[transition-state theory on rev-vdW-DF2//r2SCAN+rVV10] amorphous Si3N4 with 4.3 NH2 and 4.3 NH per nm², reaction N-H* + TiCl4 → N-TiCl3* + HCl at a full inhibitor layer of acetic acid (bound by AcOH + NH2* → C2H3O2* + NH3; 4.3 per nm²), 1.16 nm² cell, gas at 10 Pa (remark: not checked against measurements; its edge-sharing tetrahedra may be unusually reactive; one patch of a glass that a learned potential made; the slab has a lower form; with estimated vibrations): Arrhenius Ea of the reaction from the adsorbed state at 250 °C = 1.28 eV, decadic logarithm of the rate coefficient in s⁻¹ for reaction out of the adsorbed state at 250 °C = 0.8, log10 of the backward rate constant (s⁻¹) at 250 °C = 9.0, log10 of the reactive sticking probability at 250 °C = -9.0
[transition-state theory on r2SCAN+rVV10] bare W(110), reaction [S]* + Mo(NMe2)4 → NMe2* + [S]Mo(NMe2)3* (Mo(NMe2)4 = tetrakis(dimethylamido)molybdenum) at a full inhibitor layer of butanethiol (bound by BuSH → C4H9* + S* + ½ H2; 2.7 per nm²), 1.48 nm² cell, gas at 10 Pa (remark: not checked against measurements; from a constrained structure, not a true saddle; the top may be a constrained point on the way into the layer; with estimated vibrations): Arrhenius Ea of the reaction from the adsorbed state at 250 °C = 0.98 eV, log₁₀ of the Arrhenius prefactor for the surface reaction starting from the adsorbed state, in s⁻¹, at 250 °C = 12.1, decadic logarithm of the rate coefficient in s⁻¹ for reaction out of the adsorbed state at 250 °C = 2.6, log10 of the backward rate constant (s⁻¹) at 250 °C = 7.5, log10 of the gross forward rate per site in s⁻¹ at 250 °C, not corrected for the reverse reaction = -3.6
[transition-state theory on optB88-vdW//r2SCAN+rVV10] methylated amorphous SiO2 (a model of SiOCH), with 2.8 Si-CH3 and 1.4 OH per nm², reaction OH* + tBuCOOH → O2CtBu* + H2O (tBuCOOH = pivalic acid), 1.45 nm² cell, gas at 10 Pa (remark: r2SCAN+rVV10 missed its lab check on sticking probabilities; one patch of a glass that a learned potential made; the slab may have a lower form): Arrhenius Ea of the reaction from the adsorbed state at 250 °C = 1.07 eV, decadic logarithm of the rate coefficient in s⁻¹ for reaction out of the adsorbed state at 250 °C = 1.8, log10 of the backward rate constant (s⁻¹) at 250 °C = 7.2, log10 of the reactive sticking probability at 250 °C = -6.8
[transition-state theory on rev-vdW-DF2//r2SCAN+rVV10] clean Ru(0001), reaction CoCp(CO)2 → C7H4CoO2* + H* (by C-H scission; CoCp(CO)2 = dicarbonyl(cyclopentadienyl)cobalt) at a full inhibitor layer of acetylacetone (enol) (bound by Hacac → C5H7O2* + ½ H2; 2.5 per nm²), 1.57 nm² cell, gas at 10 Pa (remark: not checked against measurements; the inhibitors move aside, over an unknown barrier; with estimated vibrations): Arrhenius Ea of the reaction from the adsorbed state at 250 °C = 0.95 eV, decadic logarithm of the rate coefficient in s⁻¹ for reaction out of the adsorbed state at 250 °C = 2.5, log10 of the backward rate constant (s⁻¹) at 250 °C = 9.4, log10 of the reactive sticking probability at 250 °C = -9.9
[transition-state theory on optB88-vdW//r2SCAN+rVV10] bare Mo(110), reaction MoOCl4 → MoOCl4* (between the inhibitors) at a full inhibitor layer of butanal (bound by butanal → C4H7O* + ½ H2; 5.9 per nm²), less one molecule per cell,, 1.54 nm² cell, gas at 10 Pa (remark: not checked against measurements; from a constrained structure, not a true saddle; the adsorbed precursor is ionized, so this holds only at about one per cell; the top may be a constrained point on the way into the layer; with estimated vibrations): Arrhenius Ea of the reaction from the adsorbed state at 400 °C = 0.78 eV, decadic logarithm of the rate coefficient in s⁻¹ for reaction out of the adsorbed state at 400 °C = 6.8, log10 of the gross forward rate per site in s⁻¹ at 400 °C, not corrected for the reverse reaction = 4.1
[transition-state theory on rev-vdW-DF2//r2SCAN+rVV10] bare TiN(100), reaction Ru(PhEt)(Et-chd) → Ru(PhEt)* + Et-chd* (Ru(PhEt)(Et-chd) = (1-ethyl-1,4-cyclohexadiene)(ethylbenzene)ruthenium) at a full inhibitor layer of acetic acid (bound by AcOH → C2H3O2* + ½ H2; 5.6 per nm²), less one molecule per cell,, 1.78 nm² cell, gas at 10 Pa (remark: not checked against measurements; a spectator ligand has slipped on or left its metal; from a constrained structure, not a true saddle; with estimated vibrations): Arrhenius Ea of the reaction from the adsorbed state at 250 °C = 3.43 eV, decadic logarithm of the rate coefficient in s⁻¹ for reaction out of the adsorbed state at 250 °C = -19.1, log10 of the backward rate constant (s⁻¹) at 250 °C = -19.4, log10 of the reactive sticking probability at 250 °C = -30.7
[transition-state theory on ωB97M-V//r2SCAN+rVV10] non-crystalline Ta2O5 with 4.7 surface OH groups per square nanometer, reaction O-H* + Hf(MeCp)2Me2 → O-Hf(MeCp)2Me* + CH4 (Hf(MeCp)2Me2 = dimethylbis(methylcyclopentadienyl)hafnium), 1.27 nm² cell, gas at 10 Pa (remark: r2SCAN+rVV10 missed its lab check on sticking probabilities; one patch of a glass that a learned potential made; the saddle covers only part of the step; the slab has a lower form): Arrhenius Ea of the reaction from the adsorbed state at 250 °C = 0.44 eV, decadic logarithm of the rate coefficient in s⁻¹ for reaction out of the adsorbed state at 250 °C = 7.9, log10 of the backward rate constant (s⁻¹) at 250 °C = -11.1, log10 of the reactive sticking probability at 250 °C = 0.0
[transition-state theory on HSE06-D3(BJ)//r2SCAN+rVV10] amorphous HfO2 with 6.7 OH per nm², carrying the product of O-H* + RuO4 → O-RuO3(OH)*, reaction RuO3(OH)* + H2 → (RuO3(OH)·H2)* (with its H-H bond parted), 1.19 nm² cell, gas at 10 Pa (remark: not checked against measurements; one patch of a glass that a learned potential made): Arrhenius Ea of the reaction from the adsorbed state at 250 °C = 0.09 eV, decadic logarithm of the rate coefficient in s⁻¹ for reaction out of the adsorbed state at 250 °C = 9.9, log10 of the backward rate constant (s⁻¹) at 250 °C = -27.8, log10 of the reactive sticking probability at 250 °C = -2.2
[transition-state theory on r2SCAN+rVV10] clean Cu(111), reaction [C2H3O2]* + HfCp2Cl2 → Cl* + [C2H3O2]Hf(C5H5)2Cl* (HfCp2Cl2 = dichlorobis(cyclopentadienyl)hafnium) at a full inhibitor layer of acetic acid (bound by AcOH → C2H3O2* + ½ H2; 6.7 per nm²), less one molecule per cell,, 1.48 nm² cell, gas at 10 Pa (remark: not checked against measurements; with estimated vibrations): Arrhenius Ea of the reaction from the adsorbed state at 250 °C = 1.11 eV, log₁₀ of the Arrhenius prefactor for the surface reaction starting from the adsorbed state, in s⁻¹, at 250 °C = 12.6, decadic logarithm of the rate coefficient in s⁻¹ for reaction out of the adsorbed state at 250 °C = 1.9, log10 of the backward rate constant (s⁻¹) at 250 °C = -3.4, log10 of the reactive sticking probability at 250 °C = -10.2
[transition-state theory on HSE06-D3(BJ)//r2SCAN+rVV10] amorphous Al2O3 with 7.2 OH per nm², reaction O-H* + HfCpCl3 → O-Hf(C5H5)Cl2* + HCl (HfCpCl3 = trichloro(cyclopentadienyl)hafnium), 1.11 nm² cell, gas at 10 Pa (remark: r2SCAN+rVV10 missed its lab check on sticking probabilities; a higher saddle may lie on the way; a lower path may exist; includes a surface proton's move; one patch of a glass that a learned potential made; other bonds change too; the slab has a lower form; with estimated vibrations): Arrhenius Ea of the reaction from the adsorbed state at 250 °C = 0.88 eV, decadic logarithm of the rate coefficient in s⁻¹ for reaction out of the adsorbed state at 250 °C = 5.0
[transition-state theory on rev-vdW-DF2//r2SCAN+rVV10] Cu2O(100) with 5.6 bridging OH per nm² (a model of copper's native oxide), reaction O-H* + Hf(NMe2)4 → O-Hf(NMe2)3* + HNMe2 (Hf(NMe2)4 = tetrakis(dimethylamido)hafnium) at a full inhibitor layer of acetylacetone (enol) (bound by Hacac + OH* → C5H7O2* + H2O; 2.8 per nm²), 1.43 nm² cell, gas at 10 Pa (remark: not checked against measurements; with estimated vibrations): Arrhenius Ea of the reaction from the adsorbed state at 250 °C = 2.51 eV, decadic logarithm of the rate coefficient in s⁻¹ for reaction out of the adsorbed state at 250 °C = -14.3, log10 of the backward rate constant (s⁻¹) at 250 °C = 5.9, log10 of the reactive sticking probability at 250 °C = -29.6
[transition-state theory on r2SCAN+rVV10] clean germanium (100) surface with p(2×2) ordering of buckled dimers, reaction SiH2Cl2 → SiH2Cl* + Cl*, 1.28 nm² cell, gas at 10 Pa (remark: this method missed its lab check on sticking probabilities; a lower path may exist): Arrhenius Ea of the reaction from the adsorbed state at 250 °C = 0.30 eV, log₁₀ of the Arrhenius prefactor for the surface reaction starting from the adsorbed state, in s⁻¹, at 250 °C = 11.9, decadic logarithm of the rate coefficient in s⁻¹ for reaction out of the adsorbed state at 250 °C = 9.0, log10 of the backward rate constant (s⁻¹) at 250 °C = 0.4, log10 of the gross forward rate per site in s⁻¹ at 250 °C, not corrected for the reverse reaction = 1.3
[transition-state theory on r2SCAN+rVV10] hydroxylated m-ZrO2(-111) with 4.5 × 10¹⁴ bridging OH/cm², reaction O-H* + SiMe3(NMe2) → O-SiMe3* + HNMe2 (SiMe3(NMe2) = (dimethylamino)trimethylsilane), 1.33 nm² cell, gas at 10 Pa (remark: this method missed its lab check on sticking probabilities; includes a rearrangement of the surface): Arrhenius Ea of the reaction from the adsorbed state at 250 °C = 0.84 eV, log₁₀ of the Arrhenius prefactor for the surface reaction starting from the adsorbed state, in s⁻¹, at 250 °C = 12.2, decadic logarithm of the rate coefficient in s⁻¹ for reaction out of the adsorbed state at 250 °C = 4.1
[transition-state theory on rev-vdW-DF2//r2SCAN+rVV10] clean silicon (100) surface with p(2×2) ordering of buckled dimers, reaction SiCl4 → SiCl3* + Cl*, 1.18 nm² cell, gas at 10 Pa (remark: this method missed its lab check on sticking probabilities; a lower path may exist; the path was followed in a higher electronic state; with estimated vibrations): Arrhenius Ea of the reaction from the adsorbed state at 250 °C = 0.34 eV, decadic logarithm of the rate coefficient in s⁻¹ for reaction out of the adsorbed state at 250 °C = 9.3, log10 of the backward rate constant (s⁻¹) at 250 °C = -6.5, log10 of the reactive sticking probability at 250 °C = -3.2
[transition-state theory on ωB97M-V//r2SCAN+rVV10] non-crystalline TiO2 with 4.1 surface OH groups per square nanometer, reaction [C4H10O3P]H* + HfCl4 → [C4H10O3P]HfCl3* + HCl at a full inhibitor layer of butylphosphonic acid (bound by BuPO3H2 + OH* → PC4H10O3* + H2O; 3.4 per nm²), less one molecule per cell,, 1.46 nm² cell, gas at 10 Pa (remark: not checked against measurements; an unconfirmed saddle; one patch of a glass that a learned potential made; the reference layer relaxed to a lower form; with estimated vibrations): Arrhenius Ea of the reaction from the adsorbed state at 250 °C = 0.73 eV, decadic logarithm of the rate coefficient in s⁻¹ for reaction out of the adsorbed state at 250 °C = 6.1, log10 of the backward rate constant (s⁻¹) at 250 °C = 11.3, log10 of the reactive sticking probability at 250 °C = 0.0
[transition-state theory on rev-vdW-DF2//r2SCAN+rVV10] clean Co(0001), reaction Hf(NMe2)4 → Hf(NMe2)3* + NMe2* (Hf(NMe2)4 = tetrakis(dimethylamido)hafnium) at a full inhibitor layer of acetic acid (bound by AcOH → C2H3O2* + ½ H2; 6.8 per nm²), less one molecule per cell,, 1.47 nm² cell, gas at 10 Pa (remark: not checked against measurements; from a constrained structure, not a true saddle; the top may be a constrained point on the way into the layer; with estimated vibrations): Arrhenius Ea of the reaction from the adsorbed state at 250 °C = 0.70 eV, decadic logarithm of the rate coefficient in s⁻¹ for reaction out of the adsorbed state at 250 °C = 5.3, log10 of the backward rate constant (s⁻¹) at 250 °C = 9.3, log10 of the gross forward rate per site in s⁻¹ at 250 °C, not corrected for the reverse reaction = -3.7